Calculated properties

Cd3TeS2 (Fdd2, orthorhombic)
functional: r²SCAN+rVV10
bulk modulus: 55 GPa